Calculated properties

## interstitial O atom in the vicinity of the a-Al2O3/a-InGaZnO4 interface, z = 5.0 Å into a-Al2O3 (z = 0 at interface 2), bonding neighbors: q = 0, 2 Al + 1 O, and q = -2, 3 Al
TASK results
remark: one site in one model; the same calculation in HSE06 missed its lab check
transition level above valence band of amorphous InGaZnO4 (0/-2): 1.01 eV

## gas-phase dissociation AlH2(OMe) → AlH(OMe) + H
r²SCAN-D4//ωB97X-D3(BJ) results
remark: not checked against measurements
bond dissociation energy at 0 K: 3.40 eV

## baddeleyite (zirconium(IV) oxide), Cu_Zr, lowest-energy configuration for each charge state
HSE06 results
remark: the spin is unsure; not checked against measurements
lowest principal value of the elastic dipole (positive if it expands the crystal) (charge -1, Fermi level at the valence band top): -7.3 eV
middle principal value of the elastic dipole (positive if it expands the crystal) (charge -1, Fermi level at the valence band top): 1.9 eV
highest principal value of the elastic dipole (positive if it expands the crystal) (charge -1, Fermi level at the valence band top): 2.3 eV

## alpha-quartz silicon(IV) oxide, (Cu_i–C_O) defect complex, charge 0, spin 1/2, about C1 symmetry, nucleus: Cu with 1 C at 1.82 Å and 1 O at 1.94 Å, part of the defect, 1.82 Å from the atom with the most spin
HSE06 results
remark: not checked against measurements
quadrupole coupling eQVzz/h of ⁶³Cu: 59.8 MHz
field-gradient asymmetry η: 0.44

## the aqueous cleavage of the Si-O bond of Si(OH)3-OZr(OH)3 (a cluster model of a silicate of Zr) by water, 3 further explicit waters, in pure water, associative path
ωB97M-V/SMD//B3LYP-D4 results
remark: this method missed its lab check; the change with temperature is unreliable; the metal has fewer neighbors than in many solids, so may react far more easily than its film; the metal may hold too few waters; forms with a further bridge, which can be much lower, were left out
Gibbs energy barrier at 80 °C (largest rise from the reactants or any minimum reached first): 79.8 kJ/mol
log10 of the Eyring rate per bond in s⁻¹ (80 °C, in pure water): 1.1
Gibbs energy barrier at 160 °C (largest rise from the reactants or any minimum reached first): 83.0 kJ/mol
log10 of the Eyring rate per bond in s⁻¹ (160 °C, in pure water): 2.9

## zinc monosulfide (space group F-43m), glide on (111) with slip vector 1/6[11-2], glide-set plane, 2% in-plane biaxial tension
LDA on r²SCAN geometries results
remark: not checked against measurements
unstable stacking fault energy (relaxed only along the normal): 804 mJ/m²
fault energy after the whole slip (relaxed only along the normal): 22.6 mJ/m²

## SiH2F adsorbed on Si-terminated hexagonal MoSi2(10-11)
RPBE//rev-vdW-DF2 results
remark: the same calculation in rev-vdW-DF2 missed its lab check; the surface itself rearranges; a pose with a barely broken bond is lower; some starts fell apart, so it may be short-lived
formation energy (against HF(g), SiH4(g) and H2(g)): -1.06 eV

## Pt2Sn3 (space group P63/mmc), r2SCAN structure
HSE06 + Boltzmann transport with a constant mean free path results
remark: the same calculation in r2SCAN missed its lab check; so anisotropic that a polycrystal's value can lie far from the mean
apparent carrier density from the size of the mean Hall coefficient at 295 K: 12.3 ×10²² cm⁻³
Hall mobility at 295 K per nm of mean free path: 0.340 cm²/(V s)

## aqueous conversion of [Co(C2H3N4)(H2O)5]⁺ (octahedral, quartet, ligand bound by 1 ring N) to [Co(C2H4N4)(OH)(H2O)3]⁺ (square pyramidal, quartet, ligand bound by 1 ring N, protonated at ring N), balanced by liquid water; ligand, in any protonation state: 3-amino-1,2,4-triazole
PBE0-D3(BJ)/SMD//B3LYP-D4 with no outer waters results
remark: not checked against measurements
standard Gibbs energy change at 25 °C: 5.6 kJ/mol

## SrPd2Sb2 (space group P4/nmm), r2SCAN structure
LAK results
mean Fermi velocity: 6.30 ×10⁵ m/s

## non-crystalline In–Ga–Zn oxide with [In]:[Ga]:[Zn] = 2:3:1, Ga atom (bonded to 4 O at 1.81 to 1.87 Å), no defects, quench #1
r²SCAN with semicore states results
remark: such values missed their lab check; a learned potential made the glass
quadrupole coupling C_Q of ⁷¹Ga: 20.2 MHz

## hydroxylated (-111) face of monoclinic-phase HfO2 bearing 2.3 terminal and 2.3 bridging OH groups per square nanometer, surface Hf atom (bonded to 6 O, and to C of the adsorbate; 1.6 Å below the adsorbate-free surface's top heavy atom) beside intact adsorbed hexafluorobutadiene, at a coverage of 0.76/nm²
PBEsol ΔSCF on r²SCAN+rVV10 geometries results
remark: its lab check passed, but had no case like this; a bond of the surface opens; less sure for a transition metal in a compound
core-level Hf 4f7/2 binding-energy shift (relative to the substrate's own line): -0.29 eV